Simulation summary

At the HSE06 on r²SCAN geometries level, an O atom (neighbours Ga at 1.82 Å (which has 3 O), Ga at 1.84 Å (4 O), In at 2.27 Å (5 O); 3.22 Å from the defect) at an O vacancy (charge +1; the missing O was bonded to 1 In, 2 Ga and 1 Zn; nearest metals Ga at 1.9 Å, Ga at 2.1 Å, In at 2.3 Å, Zn at 2.5 Å and Ga at 2.9 Å) in amorphous InGaZnO4 of low density (4.75 g/cm³) (remark: not checked against measurements; a learned potential made the glass; this form is never the stable one in HSE06) shows a one-third of the trace of the ¹⁷O hyperfine tensor of -66.5 MHz, a ¹⁷O hyperfine tensor eigenvalue closest to zero of -54.1 MHz, a ¹⁷O hyperfine tensor eigenvalue of second-largest magnitude of -55.5 MHz and a largest-magnitude principal component of the oxygen-17 hyperfine interaction of -89.9 MHz.